C3 In2 N6 (C2/m, #12), +1.5% uniaxial strain along [100]
functional: B3LYP
calculated band gap: 2.62 eV

LaY2NC2 (P-3m1), -2% biaxial strain in the (0001) plane
functional: DFT (LDA)
calculated band gap: 0.00 eV

β-BaZrP$_2$O$_8$
functional: hybrid DFT (HSE06)
calculated band gap: 5.75 eV

Co1 Fe1 Mn1 Sn1 (Pmmm, #47), on the lattice of MnCoRuSn
functional: PBEsol+DMFT
calculated band gap: 0.00 eV

ordered Mg$_{0.75}$Cd$_{0.25}$O (P-6m2, #187)
functional: hybrid DFT (HSE06)
calculated band gap: 3.16 eV

C1 N2 O2 Y2 (P-3m1, #164), on the lattice of Lu2CN2O2
functional: hybrid DFT (HSE06)
calculated band gap: 5.37 eV

N5 Nb4 (I4/m, #87), -1.6% biaxial strain in the (001) plane
functional: DFT (r2SCAN)
calculated band gap: 0.00 eV

CaCu5-type SrPt$_5$, +2.4% biaxial strain in the (10-10) plane, other dimensions held
functional: LAK
calculated band gap: 0.00 eV

MgBr2 (R-3m), on the lattice of MgCl2
functional: TM
calculated band gap: 4.94 eV
expt.: unstrained MgBr2 (P-3m1): band gap 8.2 eV

Li1 Na1 S4 Ta2 (P-3m1, #164)
functional: HSE12
calculated band gap: 1.24 eV

yttrium tantalate (YTaO$_4$) (I-4m2, #119), on the lattice of ScTaO4
functional: SCAN+rVV10
calculated band gap: 3.08 eV
expt.: unstrained YTaO4 (phase not stated): optical gap 5.0 eV (luminescence excitation spectrum)

In4PAs3 (P-4m2)
functional: DFT (r2SCAN)
calculated band gap: 0.30 eV